{"compound": "fluorinated monoclinic-HfO2(001) slab with 7.6 bridging F atoms/nm²", "system": "recoil ejection of Hf from the surface, kick 50° from the outward normal at a random open azimuth to the Hf atom, which has 4 Hf-O and 2 Hf-F bonds to the surface and lies 1.13 Å below the highest atom, 1.06 nm² cell at 0 K", "method": "r2SCAN molecular dynamics", "remark": "not checked against measurements; may be off, as the trajectory didn't conserve energy well", "estimated asymptotic outward kinetic energy of HfO2 for an initial recoil energy of 36.23 eV [eV]": 1.34}